half-Heusler ThNiSn, Sn 3d5/2 level by HSE06 => BE relative to the VBM 481.36 eV
In6WO12 [R-3, no. 148], W 4f level, reference: tungsten, in space group 229 by r²SCAN => BE relative to the VBM 32.89 eV, binding energy shift ΔEB 1.49 eV, core-level binding energy shift due to initial-state effects 0.23 eV, core-level shift due to final-state effects 1.26 eV
Ba4MnRuO8 [Cmmm, no. 65], O 1s level by HSE06 => BE relative to the VBM 527.15 eV
Bi2Fe4O9 [Pbam], O 1s core level by HSE06 => BE relative to the VBM 526.80 eV
BaMn2(P2O7)2 [P-1], O 1s core level by HSE06 => BE relative to the VBM 528.29 eV
scheelite-type CaMoO4 [I41/a], O 1s core level, reference: IrO2, in space group 136 by r²SCAN => BE relative to the VBM 528.04 eV, binding energy shift ΔEB -1.96 eV, core-level binding energy shift due to initial-state effects -3.39 eV, core-level shift due to final-state effects 1.42 eV
Pt2Sc2O7 [Fd-3m, no. 227], O 1s level, reference: IrO2, in space group 136 by r²SCAN => BE relative to the VBM 528.98 eV, binding energy shift ΔEB -1.02 eV, core-level binding energy shift due to initial-state effects -1.95 eV, core-level shift due to final-state effects 0.93 eV
Ca2Ga2O5 [Ima2, no. 46], Ga 2p3/2 level by HSE06 => BE relative to the VBM 1112.37 eV
Ba5Nb4O15 [P-3m1], O 1s core level by HSE06 => BE relative to the VBM 526.20 eV
tetragonal BaTiO3 [P4mm, no. 99], O 1s level, reference: IrO2, in space group 136 by r²SCAN => BE relative to the VBM 527.77 eV, binding energy shift ΔEB -2.23 eV, core-level binding energy shift due to initial-state effects -3.31 eV, core-level shift due to final-state effects 1.08 eV
Ca2V2O7 [P-1], V 2p core level, reference: vanadium, in space group 229 by r²SCAN => BE relative to the VBM 514.38 eV, binding energy shift ΔEB 2.28 eV, core-level binding energy shift due to initial-state effects 0.20 eV, core-level shift due to final-state effects 2.08 eV
Al7BN8 [Cm, no. 8], Al 2p3/2 level by HSE06 => BE relative to the VBM 70.83 eV
beta-PtO2 [Pnnm, no. 58], Pt 4f level, reference: platinum, in space group 225 by r²SCAN => BE relative to the VBM 73.56 eV, binding energy shift ΔEB 2.49 eV, core-level binding energy shift due to initial-state effects 1.48 eV, core-level shift due to final-state effects 1.01 eV
InSb, In 3d level, reference: indium, in space group 139 by r²SCAN => BE relative to the VBM 444.11 eV, binding energy shift ΔEB 0.21 eV, core-level binding energy shift due to initial-state effects -0.16 eV, core-level shift due to final-state effects 0.37 eV
G-La2Si2O7 [P21/c, no. 14], O 1s level, reference: IrO2, in space group 136 by r²SCAN => BE relative to the VBM 528.31 eV, binding energy shift ΔEB -1.69 eV, core-level binding energy shift due to initial-state effects -4.05 eV, core-level shift due to final-state effects 2.36 eV
Ag2CdSiS4 [Pmn21, no. 31], Cd 3d5/2 level by HSE06 => BE relative to the VBM 402.20 eV